Simulation summary

r2SCAN meta-GGA run on MnPt4 [C2/m] finished: average partial charge on manganese by Bader partitioning = 1.13 e, average partial charge on platinum by Bader partitioning = -0.28 e
r²SCAN+U run on SrInUBr6 [P-31c] finished: average partial charge on strontium by Bader partitioning = 1.60 e, average partial charge on indium by Bader partitioning = 0.79 e, average partial charge on uranium by Bader partitioning = 2.03 e, average partial charge on bromine by Bader partitioning = -0.74 e
r2SCAN meta-GGA run on Zr4Ni [P-1] finished: average partial charge on zirconium by Bader partitioning = 0.42 e, average partial charge on nickel by Bader partitioning = -1.70 e
r2SCAN meta-GGA run on Y2Ir3Ga9 [Cmcm] finished: average partial charge on yttrium by Bader partitioning = 1.65 e, average partial charge on iridium by Bader partitioning = -1.54 e, average partial charge on gallium by Bader partitioning = 0.15 e
r2SCAN meta-GGA run on LaRh6Ga12 [R-3m] finished: average partial charge on lanthanum by Bader partitioning = 1.55 e, average partial charge on rhodium by Bader partitioning = -0.92 e, average partial charge on gallium by Bader partitioning = 0.33 e
r2SCAN meta-GGA run on SrScAg2 [P4/mmm] finished: average partial charge on strontium by Bader partitioning = 1.25 e, average partial charge on scandium by Bader partitioning = 1.53 e, average partial charge on silver by Bader partitioning = -1.39 e
r²SCAN+rVV10 run on C14H17NO2 [P2_1] finished: average partial charge on carbon by Bader partitioning = 0.21 e, average partial charge on hydrogen by Bader partitioning = 0.04 e, average partial charge on oxygen by Bader partitioning = -1.17 e, average partial charge on nitrogen by Bader partitioning = -1.26 e
r2SCAN meta-GGA run on Hf3Ti2Zn [Cmmm] finished: average partial charge on hafnium by Bader partitioning = 0.20 e, average partial charge on titanium by Bader partitioning = 0.37 e, average partial charge on zinc by Bader partitioning = -1.35 e
r2SCAN meta-GGA run on CaLa2HfO6 [R3] finished: average partial charge on calcium by Bader partitioning = 1.56 e, average partial charge on lanthanum by Bader partitioning = 2.13 e, average partial charge on hafnium by Bader partitioning = 2.65 e, average partial charge on oxygen by Bader partitioning = -1.41 e
r2SCAN meta-GGA run on Y3ZrAl8 [P3m1] finished: average partial charge on yttrium by Bader partitioning = 1.38 e, average partial charge on zirconium by Bader partitioning = 0.98 e, average partial charge on aluminum by Bader partitioning = -0.64 e
r2SCAN meta-GGA run on Nb2VW2Mo4 [C2/m] finished: average partial charge on niobium by Bader partitioning = 0.42 e, average partial charge on vanadium by Bader partitioning = 0.54 e, average partial charge on tungsten by Bader partitioning = -0.34 e, average partial charge on molybdenum by Bader partitioning = -0.17 e
r2SCAN meta-GGA run on Ca2Mg3In2 [C2/m] finished: average partial charge on calcium by Bader partitioning = 1.33 e, average partial charge on magnesium by Bader partitioning = 0.85 e, average partial charge on indium by Bader partitioning = -2.61 e
r2SCAN meta-GGA run on ScNi4Ge2 [P4_2/mnm] finished: average partial charge on scandium by Bader partitioning = 1.62 e, average partial charge on nickel by Bader partitioning = -0.22 e, average partial charge on germanium by Bader partitioning = -0.36 e
r²SCAN+rVV10 run on Sn2Sb2Te5 [P-3m1] finished: average partial charge on tin by Bader partitioning = 0.61 e, average partial charge on antimony by Bader partitioning = 0.53 e, average partial charge on tellurium by Bader partitioning = -0.46 e
r2SCAN meta-GGA run on Sr3Mg3Ga2 [Pnma] finished: average partial charge on strontium by Bader partitioning = 1.24 e, average partial charge on magnesium by Bader partitioning = 0.59 e, average partial charge on gallium by Bader partitioning = -2.75 e
r2SCAN meta-GGA run on Zr2AlSi2 [C2/c] finished: average partial charge on zirconium by Bader partitioning = 1.30 e, average partial charge on aluminum by Bader partitioning = 1.02 e, average partial charge on silicon by Bader partitioning = -1.81 e
r²SCAN+rVV10 run on K2UNp2Se6 [C2/m] finished: average partial charge on potassium by Bader partitioning = 0.81 e, average partial charge on uranium by Bader partitioning = 1.97 e, average partial charge on neptunium by Bader partitioning = 1.81 e, average partial charge on selenium by Bader partitioning = -1.20 e
r2SCAN meta-GGA run on AgTaO2F2 [P2_1/m] finished: average partial charge on silver by Bader partitioning = 0.77 e, average partial charge on tantalum by Bader partitioning = 3.05 e, average partial charge on oxygen by Bader partitioning = -1.19 e, average partial charge on fluorine by Bader partitioning = -0.72 e
r²SCAN+rVV10 run on Ba2SnTe4 [P2_1/c] finished: average partial charge on barium by Bader partitioning = 1.44 e, average partial charge on tin by Bader partitioning = 0.73 e, average partial charge on tellurium by Bader partitioning = -0.90 e
r2SCAN meta-GGA run on Sr3YIrO6 [R-3c] finished: average partial charge on strontium by Bader partitioning = 1.58 e, average partial charge on yttrium by Bader partitioning = 2.08 e, average partial charge on iridium by Bader partitioning = 1.22 e, average partial charge on oxygen by Bader partitioning = -1.34 e
r2SCAN meta-GGA run on BiBSe3O9 [P21/c] finished: average partial charge on bismuth by Bader partitioning = 2.12 e, average partial charge on boron by Bader partitioning = 2.43 e, average partial charge on selenium by Bader partitioning = 2.13 e, average partial charge on oxygen by Bader partitioning = -1.22 e
r2SCAN meta-GGA run on Cs3In3(PO4)4 [C2/c] finished: average partial charge on cesium by Bader partitioning = 0.90 e, average partial charge on indium by Bader partitioning = 2.10 e, average partial charge on phosphorus by Bader partitioning = 3.87 e, average partial charge on oxygen by Bader partitioning = -1.53 e
r2SCAN meta-GGA run on BaCaAu4In2 [R-3m] finished: average partial charge on barium by Bader partitioning = 1.35 e, average partial charge on calcium by Bader partitioning = 1.44 e, average partial charge on gold by Bader partitioning = -0.94 e, average partial charge on indium by Bader partitioning = 0.49 e
r²SCAN+rVV10 run on C13H13CuN3O3 [P2_1] finished: average partial charge on nitrogen by Bader partitioning = -0.20 e, average partial charge on hydrogen by Bader partitioning = 0.09 e, average partial charge on copper by Bader partitioning = 1.22 e, average partial charge on carbon by Bader partitioning = 0.14 e, average partial charge on oxygen by Bader partitioning = -1.21 e
r²SCAN+U run on Zn2Fe3RhO8 [R-3m] finished: average partial charge on zinc by Bader partitioning = 1.35 e, average partial charge on iron by Bader partitioning = 1.91 e, average partial charge on rhodium by Bader partitioning = 1.35 e, average partial charge on oxygen by Bader partitioning = -1.22 e
r²SCAN+rVV10 run on RbHgTaBr6 [P-31c] finished: average partial charge on rubidium by Bader partitioning = 0.89 e, average partial charge on mercury by Bader partitioning = 0.06 e, average partial charge on tantalum by Bader partitioning = 2.31 e, average partial charge on bromine by Bader partitioning = -0.54 e
r2SCAN meta-GGA run on body-centered cubic Hg finished: average partial charge on mercury by Bader partitioning = 0.00 e
r2SCAN meta-GGA run on BaCu4S3 [Cmcm] finished: average partial charge on barium by Bader partitioning = 1.46 e, average partial charge on copper by Bader partitioning = 0.40 e, average partial charge on sulfur by Bader partitioning = -1.02 e
r2SCAN meta-GGA run on Zr6WIr5 [Immm] finished: average partial charge on zirconium by Bader partitioning = 1.64 e, average partial charge on tungsten by Bader partitioning = -0.95 e, average partial charge on iridium by Bader partitioning = -1.78 e
r2SCAN meta-GGA run on SrIrIn4 [Pmma] finished: average partial charge on strontium by Bader partitioning = 1.35 e, average partial charge on iridium by Bader partitioning = -1.43 e, average partial charge on indium by Bader partitioning = 0.02 e
r²SCAN+rVV10 run on C16H34N6O4S2 [P-1] finished: average partial charge on carbon by Bader partitioning = 0.43 e, average partial charge on hydrogen by Bader partitioning = 0.12 e, average partial charge on oxygen by Bader partitioning = -1.13 e, average partial charge on nitrogen by Bader partitioning = -1.02 e, average partial charge on sulfur by Bader partitioning = -0.13 e
r2SCAN meta-GGA run on α-Dy finished: average partial charge on dysprosium by Bader partitioning = 0.01 e